{"formula": "HfAuIn", "sg": "I4/mmm", "xc": "GGA-PBEsol", "V/N [Å^3/atom]": 21.3}